Calculated properties

compound; case; method; remark; E_TS relative to the separated reactants [eV]; E_a from the adsorbed state [eV]; transition-state energy difference between the inhibited and uninhibited surfaces (inhibited − uninhibited, each at its best site) [eV]
amorphous HfO2 film surface with an areal OH density of 6.7/nm²; "reaction O-H* + HfCpCl3 → O-Hf(C5H5)Cl2* + HCl (HfCpCl3 = trichloro(cyclopentadienyl)hafnium) at a full inhibitor layer of butanethiol (bound by BuSH + OH* → C4H9S* + H2O; 3.3 per nm²), 1.19 nm² supercell"; rev-vdW-DF2//r2SCAN+rVV10; "not checked against measurements; from a constrained structure, not a true saddle; one patch of a glass that a learned potential made"; -0.17; 0.97; 0.78